Computed values

W3Ge in C2/m, no spin
functional: r²SCAN
calculated density: 16.51 g/cm^3
E_coh: 6.81 eV/atom
D(E_F): 0.498 per eV per atom

CaNi2 in P6/mmm
functional: r²SCAN
calculated density: 4.92 g/cm^3
E_hull (compound itself excluded from the hull): 113 meV atom⁻¹
E_coh: 3.80 eV/atom
D(E_F): 0.79 per eV per atom

Y2CoVN4 in P2_1/c
functional: r²SCAN
calculated density: 6.02 g/cm^3
E_hull (compound itself excluded from the hull): 67 meV atom⁻¹
E_coh: 5.86 eV/atom

YIn3O6 in P21/m
functional: r²SCAN
calculated density: 7.09 g/cm^3
E_coh: 5.14 eV/atom